DFT results

DFT-LDA predicts that a neutral Si antisite on the Cr site (SiCr) in CrSi2 (Fddd) (Si-rich limit, 36-atom supercell) (remark: doubtful: it includes the strain energy of another functional's geometry) has a formation enthalpy of 3.27 eV.